Computed values

LAK on r2SCAN geometries predicts that niobium-doped R3m InGaZnO4 with a dopant concentration of 1.4×10²¹ cm⁻³ (11.1% of the indium sites) (gallium and zinc occupying different crystal layers, neutral dopant superlattice, r2SCAN cell parameters of the undoped host, site symmetry m (Cs), SOC excluded) (remark: not checked against measurements; another form is close in energy, and other methods may prefer it) has a Fermi energy referenced to the CBM (RBA, dopant-free host, same electron density) of 1.309 eV and a density of states at EF with the host bands unperturbed and EF shifted to give the same electron concentration of 2.1e+21 per eV per cm³.

LAK on r2SCAN geometries predicts that titanium-doped R3m InGaZnO4 with a dopant concentration of 1.4×10²¹ cm⁻³ (11.1% of the gallium sites) (host crystal with unmixed Ga and Zn layers at its undoped r2SCAN lattice constants, regularly spaced neutral dopants, without spin-orbit effects) (remark: not checked against measurements) has a Fermi energy referenced to the CBM (RBA, dopant-free host, same electron density) of 1.309 eV and a density of states at EF with the host bands unperturbed and EF shifted to give the same electron concentration of 2.1e+21 per eV per cm³.

LAK on r2SCAN geometries gives sulfur-doped InAs (F-43m) with a dopant concentration of 5.6×10²⁰ atoms/cm³ (3.12% of the arsenic replaced) (ordered neutral dopants, r2SCAN+rVV10 lattice parameters of the pristine host, spin-orbit coupling neglected) (remark: not checked against measurements; the sampled k-points may miss some valleys) a height of the Fermi level above the conduction band bottom in the undoped crystal with the same free-electron density and a uniform neutralising background of 1.182 eV.

HSE06 on r2SCAN geometries predicts that P-4m2 Si3Ge doped with 1.5×10²¹ cm⁻³ Bi (4.17% of the Si sites) (ordered alloy, periodic array of neutral dopants, site beside 2 Si and 2 Ge, at the undoped r2SCAN lattice, site symmetry mm2, no spin-orbit coupling) (remark: not checked against measurements; another form is close in energy, and other methods may prefer it; the sampled k-points may miss some valleys) has a height of the Fermi level above the conduction band bottom in the undoped crystal with the same free-electron density and a uniform neutralising background of 0.549 eV.

TASK on r2SCAN geometries gives As-substituted 3C-SiC (F-43m) at a doping level of 1.8×10²¹ atoms/cm³ (3.7% of C lattice positions) (periodic charge-neutral doping, pristine r2SCAN lattice constants, SOC not included) (remark: not checked against measurements) a height of the Fermi level above the conduction band bottom in the undoped crystal with the same free-electron density and a uniform neutralising background of 0.766 eV.

TASK on r2SCAN geometries gives 3C-SiC (F-43m) with N on 3.7% of the C sites (1.8×10²¹ cm⁻³) (periodic array of neutral dopants, at the undoped r2SCAN lattice, no spin-orbit coupling) (remark: not checked against measurements) a height of the Fermi level above the conduction band bottom in the undoped crystal with the same free-electron density and a uniform neutralising background of 0.766 eV.

LAK on r2SCAN geometries predicts that 3C-SiC (F-43m) with N on 3.12% of the C sites (1.5×10²¹ cm⁻³) (periodic array of neutral dopants, at the undoped r2SCAN lattice, no spin-orbit coupling) (remark: not checked against measurements) has a Fermi level relative to the conduction band minimum of 0.608 eV.

TASK on r2SCAN geometries gives silicon-doped R3m InGaZnO4 with a dopant concentration of 1.4×10²¹ cm⁻³ (11.1% of the zinc sites) (host crystal with unmixed Ga and Zn layers at its undoped r2SCAN lattice constants, regularly spaced neutral dopants, without spin-orbit effects) (remark: not checked against measurements) a height of the Fermi level above the conduction band bottom in the undoped crystal with the same free-electron density and a uniform neutralising background of 1.814 eV.

TASK on r2SCAN geometries gives hexagonal SiC (4H, P6₃mc) with 1.0×10²¹ As atoms/cm³ occupying 2.08% of the C positions (ordered array of neutral impurities on hexagonal (h) sites, 4 nearest-neighbor Si, pure host's r2SCAN lattice, local symmetry 3m, spin-orbit coupling neglected) (remark: not checked against measurements; another form is close in energy, and other methods may prefer it) a Fermi energy referenced to the CBM (RBA, dopant-free host, same electron density) of 0.380 eV and a density of states at EF with the host bands unperturbed and EF shifted to give the same electron concentration of 6.1e+21 per eV per cm³.

TASK on r2SCAN geometries gives bismuth-doped SiGe (F-43m) with a dopant concentration of 7.3×10²⁰ atoms/cm³ (3.12% of the silicon replaced) (ordered alloy, neutral dopants in a periodic supercell, undoped r2SCAN lattice parameters, without SOC) (remark: not checked against measurements) a height of the Fermi level above the conduction band bottom in the undoped crystal with the same free-electron density and a uniform neutralising background of 0.239 eV.

LAK on r2SCAN geometries predicts that arsenic-doped silicon (Fd-3m) with a substitutional dopant concentration of 3.9×10²⁰ cm⁻³ (0.781 at.%) (periodic charge-neutral doping, pristine r2SCAN lattice constants, SOC not included) (remark: not checked against measurements) has a Fermi energy referenced to the CBM (RBA, dopant-free host, same electron density) of 0.158 eV and a density of states at EF with the host bands unperturbed and EF shifted to give the same electron concentration of 4.2e+21 per eV per cm³.

DFT-r2SCAN gives c-Si (Fd-3m) containing 1.5×10²¹ Sb atoms per cm³ on lattice sites (3.12 at.%) (periodic charge-neutral doping, pristine r2SCAN lattice constants, SOC not included) (remark: not checked against measurements) a height of the Fermi level above the conduction band bottom in the undoped crystal with the same free-electron density and a uniform neutralising background of 0.350 eV.

TASK on r2SCAN geometries predicts that InGaZnO4 (R3m) with Hf on 11.1% of the In sites (1.4×10²¹ cm⁻³) (crystal with Ga and Zn in separate layers, periodic array of neutral dopants, at the undoped r2SCAN lattice, site symmetry m, no spin-orbit coupling) (remark: not checked against measurements; another form is close in energy, and other methods may prefer it) has a height of the Fermi level above the conduction band bottom in the undoped crystal with the same free-electron density and a uniform neutralising background of 1.262 eV.

TASK on r2SCAN geometries predicts that P-4m2 Si3Ge doped with 1.5×10²¹ cm⁻³ Sb (4.17% of the Si sites) (ordered alloy, periodic array of neutral dopants, site beside 2 Si and 2 Ge, at the undoped r2SCAN lattice, site symmetry mm2, no spin-orbit coupling) (remark: not checked against measurements; another form is close in energy, and other methods may prefer it) has a Fermi energy referenced to the CBM (RBA, dopant-free host, same electron density) of 0.611 eV and a density of states at EF with the host bands unperturbed and EF shifted to give the same electron concentration of 6.1e+21 per eV per cm³.

LAK on r2SCAN geometries gives ZnO (space group P6_3mc) doped with 5.9×10²⁰ cm⁻³ of Si replacing 1.39% of the Zn atoms (periodic charge-neutral doping, pristine r2SCAN lattice constants, SOC not included) (remark: not checked against measurements) a height of the Fermi level above the conduction band bottom in the undoped crystal with the same free-electron density and a uniform neutralising background of 1.185 eV.

DFT-r2SCAN gives GaN (P63mc) with Se on 2.78% of the N sites (1.2×10²¹ cm⁻³) (periodic array of neutral dopants, at the undoped r2SCAN lattice, no spin-orbit coupling) (remark: not checked against measurements) a Fermi energy referenced to the CBM (RBA, dopant-free host, same electron density) of 1.338 eV and a density of states at EF with the host bands unperturbed and EF shifted to give the same electron concentration of 2e+21 per eV per cm³.

HSE06 on r2SCAN geometries predicts that bulk ZnO (P63mc) in which aluminum occupies 6.25% of the zinc positions (impurity density 2.6×10²¹ cm⁻³) (periodic charge-neutral doping, pristine r2SCAN lattice constants, SOC not included) (remark: not checked against measurements) has a height of the Fermi level above the conduction band bottom in the undoped crystal with the same free-electron density and a uniform neutralising background of 1.854 eV.

TASK on r2SCAN geometries gives bulk ZnO (P63mc) in which silicon occupies 6.25% of the zinc positions (impurity density 2.6×10²¹ cm⁻³) (periodic charge-neutral doping, pristine r2SCAN lattice constants, SOC not included) (remark: not checked against measurements) a height of the Fermi level above the conduction band bottom in the undoped crystal with the same free-electron density and a uniform neutralising background of 2.439 eV.

DFT-r2SCAN gives bulk ZnO (P63mc) in which scandium occupies 6.25% of the zinc positions (impurity density 2.6×10²¹ cm⁻³) (periodic charge-neutral doping, pristine r2SCAN lattice constants, SOC not included) (remark: not checked against measurements) a Fermi energy referenced to the CBM (RBA, dopant-free host, same electron density) of 1.769 eV and a density of states at EF with the host bands unperturbed and EF shifted to give the same electron concentration of 3.3e+21 per eV per cm³.

LAK on r2SCAN geometries gives Sn-doped GaAs (F-43m, 6.25% of Ga sites substituted, 1.4×10²¹ cm⁻³) (periodic charge-neutral doping, pristine r2SCAN lattice constants, SOC not included) (remark: not checked against measurements; the sampled k-points may miss some valleys) a height of the Fermi level above the conduction band bottom in the undoped crystal with the same free-electron density and a uniform neutralising background of 0.697 eV.

DFT-r2SCAN predicts that c-Ge (Fd-3m) containing 1.4×10²¹ Te atoms per cm³ on lattice sites (3.12 at.%) (neutral dopants in a periodic supercell, undoped r2SCAN lattice parameters, without SOC, CBM taken at L) (remark: not checked against measurements; the sampled k-points may miss some valleys) has a height of the Fermi level above the conduction band bottom in the undoped crystal with the same free-electron density and a uniform neutralising background of 0.664 eV.

DFT-r2SCAN gives titanium-doped R3m InGaZnO4 with a dopant concentration of 1.4×10²¹ cm⁻³ (11.1% of the zinc sites) (host crystal with unmixed Ga and Zn layers at its undoped r2SCAN lattice constants, regularly spaced neutral dopants, without spin-orbit effects) (remark: not checked against measurements; the Fermi level is uncertain; dopant states pin the Fermi level, so the carrier count is an estimate) a Fermi level relative to the conduction band minimum of 1.395 eV.

DFT-r2SCAN predicts that 4H-SiC (P63mc) with As on 2.78% of the C sites (1.3×10²¹ cm⁻³) (periodic array of neutral dopants, site beside 4 Si (hexagonal), at the undoped r2SCAN lattice, site symmetry 3m, no spin-orbit coupling) (remark: not checked against measurements; another form is close in energy, and other methods may prefer it) has a height of the Fermi level above the conduction band bottom in the undoped crystal with the same free-electron density and a uniform neutralising background of 0.379 eV.

HSE06 on r2SCAN geometries gives Si3Ge (P-4m2) with a substitutional As concentration of 7.5×10²⁰/cm³ (6.25% of Ge lattice sites) (ordered alloy, neutral dopants in a periodic supercell, undoped r2SCAN lattice parameters, without SOC) (remark: not checked against measurements; the sampled k-points may miss some valleys) a Fermi level relative to the conduction band minimum of 0.459 eV.

LAK on r2SCAN geometries predicts that silicon-doped R3m InGaZnO4 with a dopant concentration of 3.1×10²¹ cm⁻³ (25% of the zinc sites) (host crystal with unmixed Ga and Zn layers at its undoped r2SCAN lattice constants, regularly spaced neutral dopants, without spin-orbit effects) (remark: not checked against measurements; the Fermi level is uncertain) has a Fermi level relative to the conduction band minimum of 2.534 eV.

HSE06 on r2SCAN geometries predicts that the P42/mnm phase of SnO2 containing 1.7×10²¹ tungsten atoms per cm³ in place of 6.25% of its tin atoms (periodic charge-neutral doping, pristine r2SCAN lattice constants, SOC not included) (remark: not checked against measurements; dopant states pin the Fermi level, so the carrier count is an estimate) has a Fermi energy referenced to the CBM (RBA, dopant-free host, same electron density) of 0.676 eV and a density of states at EF with the host bands unperturbed and EF shifted to give the same electron concentration of 8.8e+20 per eV per cm³.

TASK on r2SCAN geometries gives ZnO (P63mc) with Ti on 2.08% of the Zn sites (8.8×10²⁰ cm⁻³) (periodic array of neutral dopants, at the undoped r2SCAN lattice, no spin-orbit coupling) (remark: not checked against measurements) a height of the Fermi level above the conduction band bottom in the undoped crystal with the same free-electron density and a uniform neutralising background of 1.419 eV.

HSE06 on r2SCAN geometries gives 3C-SiC (F-43m) with P on 3.7% of the C sites (1.8×10²¹ cm⁻³) (periodic array of neutral dopants, at the undoped r2SCAN lattice, no spin-orbit coupling) (remark: not checked against measurements) a Fermi level relative to the conduction band minimum of 0.726 eV.

LAK on r2SCAN geometries gives hexagonal SiC (4H, P6₃mc) with 1.3×10²¹ Sb atoms/cm³ occupying 2.78% of the Si positions (neutral dopant in a periodic supercell, quasi-cubic site with 4 C neighbors, undoped r2SCAN lattice parameters, 3m site symmetry, without SOC) (remark: not checked against measurements; another form is close in energy, and other methods may prefer it) a Fermi energy referenced to the CBM (RBA, dopant-free host, same electron density) of 0.370 eV and a density of states at EF with the host bands unperturbed and EF shifted to give the same electron concentration of 7.9e+21 per eV per cm³.

DFT-r2SCAN gives bulk GaN (P63mc) in which tellurium occupies 2.78% of the nitrogen positions (impurity density 1.2×10²¹ cm⁻³) (periodic charge-neutral doping, pristine r2SCAN lattice constants, SOC not included) (remark: not checked against measurements) a Fermi level relative to the conduction band minimum of 1.285 eV.

HSE06 on r2SCAN geometries predicts that arsenic-doped germanium (Fd-3m) with a substitutional dopant concentration of 3.4×10²⁰ cm⁻³ (0.781 at.%) (neutral dopants in a periodic supercell, undoped r2SCAN lattice parameters, without SOC, CBM taken at L) (remark: not checked against measurements; the sampled k-points may miss some valleys) has a height of the Fermi level above the conduction band bottom in the undoped crystal with the same free-electron density and a uniform neutralising background of 0.295 eV.

LAK on r2SCAN geometries predicts that 4H-SiC (P63mc) with Sb on 2.78% of the C sites (1.3×10²¹ cm⁻³) (periodic array of neutral dopants, site beside 4 Si (hexagonal), at the undoped r2SCAN lattice, site symmetry 3m, no spin-orbit coupling) (remark: not checked against measurements; another form is close in energy, and other methods may prefer it) has a Fermi level relative to the conduction band minimum of 0.259 eV.